bare (110)-oriented molybdenum surface, surface Mo atom (bonded to 10 Mo, and to S of the adsorbate; level with the adsorbate-free surface's top heavy atom) beside intact adsorbed thiophene, coverage 0.89 per nm² by r²SCAN on r²SCAN+rVV10 geometries (remark: at best metastable, as a reacted form is lower) => ground-state partial charge on Mo from Bader analysis 0.20 e, Bader charge on core-ionised Mo, counting the hole's positive charge -0.24 e